First-principles data

B₂GeO₆V in R3̄, No. 148 / r²SCAN+U / formation energy: -2.37 eV atom⁻¹
AlGeO₃ in C2/m, No. 12 / hybrid DFT (HSE06) / formation energy: -2.34 eV atom⁻¹
Lu₃N₄Zr in P6₃/mmc, No. 194 / DFT (r2SCAN) / formation energy: -2.01 eV atom⁻¹
B₂RuV in Pmc2₁, No. 26 / DFT (r2SCAN) / formation energy: -0.53 eV atom⁻¹